Crystal; Space group; Theory; Remark; Result
Ba2ZnSb2(110) [Ibam]/MnTe(0001) [P63/mmc] interface; -; r²SCAN+rVV10; -; "W_sep 0.356 J m-2; d_min (film–substrate) 3.52 angstrom; interfacial dipole energy -1.97 eV"
Mo(110) [Im-3m]/CaGe2O5(010) [P-1] interface; -; r²SCAN+rVV10; -; "d_min (film–substrate) 2.06 angstrom; interfacial dipole energy 0.0437 eV"
monolayer MoS2 supported on VS2; -; r²SCAN+rVV10; -; "work of adhesion W_adh for rigid separation 0.367 J m-2; interlayer distance 3.08 angstrom; contact work function 5.67 eV; change in vacuum level upon adsorption of the 2D material -0.114 eV"
Au2O3(010) [Fdd2]/TcP3(100) [Pnma] interface; -; r²SCAN+rVV10; -; "W_sep 3.26 J m-2; d_min (film–substrate) 1.51 angstrom; interfacial dipole energy 1.15 eV"
R-3c GaF3(01-12) on R-3c RhF3(01-12); -; r²SCAN+rVV10 with HSE06 band edges; -; "VBM of GaF3 relative to RhF3 -3.10 eV; CBM of GaF3 relative to RhF3 1.46 eV"
Pmc21 AlGaN2(100) [wurtzite (11-20)] on Pmc21 InGaN2(010) [wurtzite (10-10)]; -; r²SCAN+rVV10 with HSE06 band edges; -; "VBM of AlGaN2 relative to InGaN2 -0.356 eV; CBM of AlGaN2 relative to InGaN2 2.44 eV"
InGaAs (50% In)/AlP heterojunction grown on Al0.5Ga0.5As(001); -; HSE06 + SOC; -; "CBM of AlP relative to In0.5Ga0.5As 0.0401 eV; VBM of In0.5Ga0.5As relative to AlP 1.06 eV; calculated bandgap of In0.5Ga0.5As 0.769 eV; calculated bandgap of AlP 1.87 eV"
rhombohedral Sn3ZrIn3O12; R3; r2SCAN meta-GGA; -; heat of formation -2.01 eV per atom
Pnma CaMnO3(001) on Fm-3m CaF2(110); -; r²SCAN+rVV10; -; "W_sep 0.947 J m-2; d_min (film–substrate) 2.34 angstrom; interfacial dipole energy 1.18 eV"
film of NaBr(110) [Fm-3m] on InGaAs2(112) [P-4m2] [zincblende (110)], fit 3; -; r²SCAN+rVV10 with HSE06 band edges; -; "VBM of NaBr relative to InGaAs2 -2.82 eV; CBM of NaBr relative to InGaAs2 1.95 eV"
WN(10-10) [P-6m2]/ZrO2(110) [P21/c] interface; -; r²SCAN+rVV10; this method failed a lab check: work of separation; W_sep 1.59 J m-2
Fm-3m KI(100) on Pa-3 MgTe2(100); -; r²SCAN+rVV10 with HSE06 band edges; -; "VBM of KI relative to MgTe2 -1.26 eV; CBM of KI relative to MgTe2 1.71 eV"
monolayer antimonene supported on graphite; -; r²SCAN+rVV10; -; "work of adhesion W_adh for rigid separation 0.250 J m-2; interlayer distance 3.68 angstrom; contact work function 4.31 eV; change in vacuum level upon adsorption of the 2D material 0.326 eV"
film of CdS(0001)A [P63mc] on Al2O3(0001) [R-3c]; -; r²SCAN+rVV10 with HSE06 band edges; -; "VBM of CdS relative to Al2O3 1.34 eV; CBM of CdS relative to Al2O3 -4.67 eV"
K2PtCl4(201) [P4/mmm]/Rb2PtS2(001) [Immm] interface; -; r²SCAN+rVV10; -; "W_sep 0.419 J m-2; d_min (film–substrate) 2.97 angstrom; interfacial dipole energy 1.66 eV"
CaS(100) [Fm-3m] covered by TiW(100) [Fd-3m] [bcc (100)]; -; r²SCAN+rVV10 with HSE06 band edges; this method failed a lab check: a barrier's change between two metals on one substrate; "electron barrier height 0.290 eV; hole barrier height 3.11 eV"
Fm-3m SrF2(110) on F-43m SiGe(110); -; r²SCAN+rVV10 with HSE06 band edges; -; "VBM of SrF2 relative to SiGe -7.33 eV; CBM of SrF2 relative to SiGe 0.733 eV"
TaS2 bilayer; -; r²SCAN+rVV10; this method failed a lab check: work of separation; work of separation W_sep 0.349 J m-2
NaCl(100) [Fm-3m]/TmNiSb(100) [F-43m] interface; -; r²SCAN+rVV10; -; "W_sep 0.452 J m-2; d_min (film–substrate) 2.37 angstrom; interfacial dipole energy -1.44 eV"
Ti(10-11) [P63/mmc]/CaTa4O11(11-20) [P6322] interface; -; r²SCAN+rVV10; -; "d_min (film–substrate) 1.98 angstrom; interfacial dipole energy -0.873 eV"
Co(100) [Fm-3m]/B6O(01-12) [R-3m] interface; -; r²SCAN+rVV10; this method failed a lab check: work of separation; W_sep 3.30 J m-2
Pmmn RuB2(110) on Pnma SrSnO3(001); -; r²SCAN+rVV10; this method failed a lab check: work of separation; W_sep 2.84 J m-2
CdCl2(0001) [R-3m]/MoTe2(0001) [P63/mmc] interface; -; r²SCAN+rVV10; -; "W_sep 0.212 J m-2; d_min (film–substrate) 3.66 angstrom; interfacial dipole energy -0.0548 eV"
TiV11B8C4; Cmmm; r2SCAN meta-GGA; -; heat of formation -0.78 eV per atom